r²SCAN+rVV10 predicts that Rb2Co3Ga13 (space group Cmcm) has a ΔE_f of -0.16 eV atom⁻¹.